a shorted capacitor of wurtzite Al0.67Sc0.33N (0001) between Cu(111) electrodes, 8 cation planes thick, ordered alloy with zigzag chains of the rarer cation, fcc Cu strained to fit the film, abrupt single-domain model | r2SCAN+rVV10 (remark: not checked against measurements) | out-of-plane polarization change ΔPz from the layered hexagonal phase to the film-center structure at zero field 104.9 μC/cm2 | displacement field D in the middle of the film 104.1 μC/cm2 | out-of-plane strain εzz in the middle of the film (vs. bulk at the same in-plane lattice constants) 0.1 % | mean bulk cation–anion polar displacement along the out-of-plane direction 0.50 Å
low-density a-InGaZnO₄ (ρ = 5.24 g/cm³), O atom (bonded to 1 In, 1 Ga and 1 Zn; 3.94 Å from the defect) at interstitial H (charge +1; as a hydroxyl; nearest metals Ga at 2.3 Å, Zn at 2.5 Å, In at 2.6 Å, Ga at 2.8 Å and Zn at 3.4 Å) | r2SCAN (remark: not checked against measurements; a learned potential made the glass; includes a lasting rearrangement of the glass; without the cell's charged background, about 0.2 eV higher per unit of positive charge; with the core hole its sign may differ) | O 1s binding energy shift without final-state effects, relative to the O average in the defect-free film 0.17 eV | initial-state oxygen 1s core-electron binding energy minus that of the same atom without the defect 0.23 eV
the gas-phase reaction SiH2I2 → SiHI2 + H | optB88-vdW//PBE0-D3(BJ) (remark: not checked against measurements) | ΔH_298K of reaction 345.8 kJ mol⁻¹
α-cristobalite SiO2(101) with 4.9 single silanols per nm², reaction O-H* + SiMe3Cl + H2O → O-SiMe3* + HCl + H2O (first ligand exchange), 1.63 nm² cell | transition-state theory on rev-vdW-DF2//r2SCAN+rVV10 (remark: r2SCAN+rVV10 missed its lab check on barriers) | log10 of the surface reaction rate constant in s⁻¹, starting from the adsorbed state, at 100 °C -4.6 | log10 of the surface reaction rate constant in s⁻¹, starting from the adsorbed state, at 200 °C -1.4 | log10 of the surface reaction rate constant in s⁻¹, starting from the adsorbed state, at 300 °C 0.8 | log10 of the surface reaction rate constant in s⁻¹, starting from the adsorbed state, at 400 °C 2.3
gas-phase dissociation SiMe2(NEt2)⁺ → SiMe2⁺ + NEt2 | ωB97M-V//ωB97X-D3(BJ) (remark: not checked against measurements) | reaction energy for dissociation at 0 K 5.29 eV
a single Mo adatom at a close-packed step of Mo(110) | PBEsol (remark: the same calculation in r2SCAN+rVV10 missed its lab check on barriers) | migration barrier on the upper terrace, by hopping 0.644 eV | activation energy for adatom hopping along the foot of the step 0.649 eV | descent saddle-point energy for the hop mechanism, relative to the upper-edge adsorption site 1.599 eV | step-edge (Ehrlich–Schwoebel) barrier for interlayer hopping, descent saddle minus terrace saddle 1.348 eV | descent saddle-point energy for the exchange mechanism, relative to the upper-edge adsorption site 0.651 eV | additional step-edge barrier for exchange descent, taken as descent saddle energy minus terrace saddle energy 0.400 eV
chlorine–tellurium neutral-atom pair in isolation, lowest state found, classical two-body scattering using the repulsive portion of V(R), COM collision energy | scalar-relativistic PBE0 (remark: not checked against measurements) | σMT(E = 100 eV) 4.59 Å² | σMT(E = 300 eV) 2.72 Å² | σMT(E = 1000 eV) 1.38 Å² | σMT(E = 3000 eV) 0.666 Å²
the gas-phase dissociation TiO(OH)⁺ → TiO + OH⁺ | ωB97M-V//ωB97X-D3(BJ) (remark: not checked against measurements) | reaction energy for dissociation at 0 K 10.43 eV
ordered Si₀.₅Ge₀.₅ [F4̄3m], primary knock-on germanium atom, one simulation of a primary knock-on atom with 4 bonds to silicon, 0 K cell of 144 atoms, launched with 17.2 eV roughly 3° off [100] and 52° from head-on toward a bonded neighbor, launch line passing 1.8 Å from the silicon atom 4.2 Å ahead | r2SCAN molecular dynamics | kinetic energy of the primary knock-on atom at 6.34 fs 16.12 eV | kinetic energy of the primary knock-on atom at 8.06 fs 15.54 eV | kinetic energy of the primary knock-on atom at 11.6 fs 14.19 eV | kinetic energy of the primary knock-on atom at 19.22 fs 11.56 eV | kinetic energy of the primary knock-on atom at 27.61 fs 9.80 eV | kinetic energy of the primary knock-on atom at 38.94 fs 8.69 eV
entrance-channel complex of the gas-phase MoCl₅ + SiH₃N(CH₃)₂ → Mo(N(CH₃)₂)Cl₄ + SiH₃Cl exchange reaction, multiplicity = 2 | ωB97X-D3(BJ) | Si-Cl bond distance (bond that forms during the reaction) 3.02 Å | Mayer bond order for the silicon–chlorine bond established in the course of the reaction 0.09
5-atom aluminum cluster on oxygen-covered Ru(0001) (1/4 monolayer, hcp hollows, 2×2), lowest total energy among the structures sampled, no cluster-surface reaction | PBEsol (remark: the same calculation in r2SCAN+rVV10 missed its lab check; a larger cell may hold a lower, longer shape; rests on an intact structure that is metastable against reacting with the surface) | cluster binding energy per atom vs. separated adatoms on the surface (positive = bound) 0.18 eV | binding energy of one atom to the rest of the adsorbed cluster, relative to an isolated adatom (positive if bound) 0.25 eV | energy per atom relative to the bulk metal -0.47 eV | per-atom atomisation energy of the adsorbed cluster into gas-phase atoms, leaving the clean slab 4.28 eV | splitting energy into 3-atom + 2-atom adsorbed clusters 0.45 eV
silicon–rubidium neutral-atom pair in isolation, classical trajectories on the repulsive branch of the lowest potential curve found, Si impinging on stationary Rb, laboratory impact energy | scalar-relativistic r2SCAN (remark: not checked against measurements) | Sn(E = 133 eV) 197 eV Å² | Sn(E = 399 eV) 329 eV Å² | Sn(E = 1329 eV) 522 eV Å² | Sn(E = 3986 eV) 726 eV Å²
(101̄0)-plane 180° domain wall of wz-CdS, zigzag-type domain wall, IDB* configuration, strained biaxially by +3% transverse to the polar axis | r2SCAN+rVV10 (remark: not checked against measurements) | wall energy 89.4 mJ/m² | domain-wall migration barrier per unit area 120.0 mJ/m² | Ec for barrierless motion of the whole domain wall (0 K) 14 MV/cm | change in polarization across the domain wall 93.7 μC/cm2
bare Ir(111), C atom (in C2H6Si; bonded to 3 H and Si; one of 2 alike) of the adsorbed product of the step SiMe3* → SiMe2* + Me* (earlier: SiMe3(NMe2) dissociates at its bond to NMe2), coverage 0.98 per nm² | RPBE ΔSCF on r2SCAN+rVV10 geometries (remark: not checked against measurements; the product may have lower forms) | shift in carbon 1s binding energy, after adding the work function of the surface without adsorbate, from that of C bonded to 3 H and one Si in N,N-dimethyltrimethylsilylamine vapour -0.89 eV
single S adatom on a freestanding 1T-SnS₂ monolayer | r2SCAN+rVV10 | favored charge state with the Fermi energy at the gap centre 0.00 e
H-Si(100) surface (2×1, 1 H on each dimer atom), etch step (*Si)2(*SiH)Si(NH2) + HF(g) → (*Si)2SiF(NH2) + *SiH2 (HF breaking the Si-Si dimer bond), 1.18 nm² slab model | HSE06-D3(BJ)//r2SCAN+rVV10 with a ωB97M-V cluster correction (remark: r2SCAN+rVV10 missed its lab check on barriers) | forward barrier from the adsorbed state 1.77 eV | saddle-point energy relative to the separated-reactant asymptote 1.27 eV | ΔE‡_rev 2.88 eV
Si-rich hydrogenated amorphous silicon nitride (a-SiN:H, 13 at.% H, Si₅₂N₅₆H₁₆ supercell), reaction Si-Si + HF → Si-F + H-Si of one molecule with one Si-Si bond, at one 2.44 Å bond picked for a low product, with the attacked Si bonded to 3 N and 1 Si, and the leaving Si to 3 N and 1 Si at angles of 90°, 114° and 119° to the bond | r2SCAN on r2SCAN+rVV10 geometries (remark: the same calculation in r2SCAN+rVV10 missed its lab check on reaction energies; the glass is a bond-switching model) | overall reaction energy from the free gas molecule and guest-free glass to the product (negative if downhill) -1.63 eV
amorphous HfO₂ surface with an OH density of 6.7 nm⁻², HfCl4 adsorbed on a full inhibitor layer of trimethoxy(propyl)silane (bound by Si(nPr)(OMe)3 + H* → SiC5H13O2* + CH4O; 2.5 per nm²), less one molecule per cell,, slab cell with a surface area of 1.19 nm² | ωB97M-V//r2SCAN+rVV10 (remark: not checked against measurements; includes a rearrangement of the surface; one patch of a glass that a learned potential made) | ΔE_ads for the molecularly adsorbed state (negative = stable) -1.86 eV
LaSi₂ [I4₁/amd], off-center substitutional La at the Si site | r2SCAN + defect scattering theory (remark: not checked against measurements) | direction-averaged residual resistivity per atomic percent in the dilute limit 31.9 μΩ cm per at.% | residual resistivity increase per at.% of defects along [100], dilute limit 30.9 μΩ cm per at.% | c-axis residual resistivity per atomic percent in the dilute limit 33.9 μΩ cm per at.%
aqueous cleavage of the Zn-O bond of Zn(OH)(H2O)2-OZn(OH)(H2O)2 (a cluster model of an oxide of In, Ga, Zn or Sn, such as IGZO or ITO) by acid hydrolysis with H3O⁺, hydrolysis reaction, 3 additional explicit waters, etchant concentration 1 mol/L | r2SCAN-D4/SMD//B3LYP-D4 (remark: this method missed its lab check; a structure keeps a stray imaginary mode; the metal has fewer neighbors than in many solids, so may react far more easily than its film; the metal may hold too few waters; ωB97M-V's barriers on metals are below measured ones; forms with a further bridge, which can be much lower, were left out) | Gibbs energy of activation at 25 °C taken as the largest increase from the reactants or any preceding minimum 23.9 kJ mol⁻¹ | log10 of the per-bond transition state theory rate in s⁻¹ at 25 °C in 1 M etchant 8.6
interstitial O in amorphous In-Ga-Zn oxide (In:Ga:Zn = 4:2:3), at a site where it rests at charge 0 as a peroxide ion, with O bonded to In at 2.12 Å, In at 2.20 Å, In at 2.55 Å, and O bonded to Zn at 1.94 Å, In at 2.18 Å, Ga at 2.23 Å | r2SCAN (remark: a learned potential made the glass; not checked against measurements, and a related check on crystals missed; a single hole may be bound too weakly; one site in one model; includes a lasting rearrangement of the glass) | defect correlation energy U_eff -0.42 eV
thermal ALD of CoAl on Al/Co-terminated CoAl(110) from Co(iPr-amd)2, then Al(CH3)3, doses: 10 Pa for 2 s then 100 Pa for 10 s, with 5 s purges, iPr-amd: N,N'-diisopropylacetamidinate | a mean-field microkinetic model on RPBE//rev-vdW-DF2 (worse than guessing on published processes) (remark: this model missed its lab check; the precursor already loosens a ligand as it lands; the model has no sink for the precursor's carbon, so any that stays limits growth; the precursor may be bound too weakly, as this method favours another spin; no growth of CoAl, with solid C favoured; that may be false, as this functional puts deposition too far uphill; the co-reactant alone keeps depositing its own metal; not yet steady) | net Al atom uptake per ALD cycle at 300 °C 0.27 atoms/nm² | net Co atom uptake per ALD cycle at 300 °C 0.00 atoms/nm²
HN(CH3)2 adsorbed on Si-terminated tetragonal WSi2(112) | rev-vdW-DF2 (remark: this method missed its lab check on binding energies) | ΔG_ads (harmonic approximation, 200 °C, 10 Pa) -0.13 eV | ΔG_ads (harmonic approximation, 300 °C, 10 Pa) 0.12 eV | ΔG_ads (harmonic approximation, 400 °C, 10 Pa) 0.37 eV
boron interstitial at the coincident-site interface joining RuAl(110) to the Ti-terminated TiN(111) face, one solute per 1.64 nm² of interface, lattice-matched at 13:21 surface cells with a 11.3° twist, mismatch strain of 1.7% and -1.2% taken up by TiN | PBEsol (remark: the same calculation in r2SCAN missed its lab check; an idealized interface, with no sites tried inside the TiN; the conductor would break within itself first) | change in Griffith work of interfacial separation per solute atom (Rice-Wang, negative if embrittling), solute on the TiN fracture surface 1.01 eV
the aqueous cleavage of the Si-H bond of Si(GeH3)F2-H (a cluster model of SiGe) by F⁻, 3 further explicit waters, etchant at 1 mol/L, an alternative to the lowest path found, associative path | LC-ωPBE-D3(BJ)/SMD//B3LYP-D4 (remark: this method missed its lab check; rough, as a constrained structure stands in for a saddle) | Gibbs energy of activation at 25 °C taken as the largest increase from the reactants or any preceding minimum 87.0 kJ mol⁻¹
gaseous CFCl2Br⁻, doublet, anion of: bromodichlorofluoromethane | ωB97X-D3(BJ) | Hirshfeld ρs per Cl atom 0.09 | net Hirshfeld spin population at the Br site 0.31
glassy Ga₂O₃, O atom (bonded to 3 Ga; 3.14 Å from the defect) at an O vacancy (charge 0; the missing O was bonded to 3 Ga; nearest metals Ga at 1.3 Å, Ga at 1.8 Å, Ga at 1.9 Å, Ga at 3.2 Å and Ga at 3.4 Å) | LAK on r2SCAN geometries (remark: such values missed their lab check; a learned potential made the glass; includes a lasting rearrangement of the glass) | ¹⁷O quadrupole coupling C_Q (eQV_zz/h) 5.07 MHz
boron–nitrogen neutral-atom pair in isolation, lowest electronic state found, unrestricted calculation | scalar-relativistic MP2 (remark: less sure, as one determinant describes the pair poorly; unlike r2SCAN's) | twice the total spin projection (2S_z) at 0.15 Å 2
Ni₂Si [Pnma], Ni randomly substituted for Si, Si-site fraction 36%, overall site fraction 12.0/100 | LDA on PBEsol geometries (remark: a cell changed shape, which a film might not allow) | density of states at the Fermi level 0.83 states/(eV atom)
interstitial H near the interface of nitrided SiO2 on 4H-SiC(11-20), 5.3 Å into the 4H-SiC from interface 2, bonded to 1 C + 1 Si at charge +1, bonded to 4 Si at charge -1 | HSE06 (remark: one site in one model; a metastable level; this method missed its lab check; includes rebonding) | vertical (0 → +1) level relative to the valence band maximum of 4H-SiC -0.20 eV | E(q = +1, geometry of q = 0) − E(q = +1, relaxed geometry) 2.62 eV | ΔQ = (Σ mi ΔR_i²)^½ between charge states +1 and 0 1.8 amu^½ Å
amorphous Al2O3 with 7.2 OH per nm², carrying the product of Mo(cht)(CO)3 → Mo(cht)(CO)2* + CO, reaction Mo(cht)(CO)2* + H2 → Mo(cht)(CO)2(H2) (which leaves the surface), slab cell with a surface area of 1.11 nm² | r2SCAN+rVV10 (remark: not checked against measurements; one patch of a glass that a learned potential made; the slab has a lower form) | activation energy Ea referenced to the adsorbed state 0.82 eV | ΔE‡ relative to the separated reactants 0.69 eV | reaction energy before product desorption, relative to the separated reactants 0.35 eV | net reaction energy with reactants and products at infinite separation 1.45 eV | gaseous product desorption energy 1.11 eV
bare W(110) substrate, ordered monolayer of the alkyne C8H6 (R-C≡CH → RCC* + ½ H2, R = phenyl), surface density 3.54 molecules per nm², 1 in each cell | rev-vdW-DF2 (remark: this kind of calculation missed its lab check; such changes were mostly too negative) | work-function modification Δϕ due to the coating -0.97 eV